Simulation summary

Q: What does PBE give for VTiO<sub>4</sub> [Cmmm]?
A: The net magnetic moment is 0.17 μB per atom.

Q: What does HSE06@PBE give for CdHgZn<sub>3</sub>Te<sub>5</sub> [Cm] (uniaxial strain ∥ [001]: +3%, transverse dimensions constant)?
A: The calculated band gap is 1.27 eV.

Q: What does PBE give for Fe3RhN [Pm-3m] (remark: doubtful)?
A: The longitudinal speed of sound in a polycrystal is 6.008 km/s, the transverse speed of sound in a polycrystal is 2.973 km/s and the elastic Debye temperature is 441.2 K.

Q: What does MEAM (force field) give for MnFeNi<sub>6</sub> [P4/mmm] ((001) biaxial strain, ε = -3%)?
A: The energy relative to the unstrained cell is 17.31 meV/atom and the mean in-plane stress, positive in tension is -8.649 GPa.